- La2Ni2Cu (Cmcm): r²SCAN density 7.22 g/cm³, energy above competing phases 3 meV/atom, cohesive energy 4.46 eV/atom, states at Fermi level 0.61 per eV per atom
- K3WO5 (R-3m): r²SCAN density 3.43 g/cm³, cohesive energy 4.82 eV/atom
- BaRuGa3 (Pm-3m): r²SCAN density 6.58 g/cm³, energy above competing phases -52 meV/atom, cohesive energy 3.90 eV/atom, states at Fermi level 0.56 per eV per atom
- BaIn2Te2Se2 (Pnma): r2SCAN+rVV10 density 6.19 g/cm³, energy above competing phases 109 meV/atom, cohesive energy 3.54 eV/atom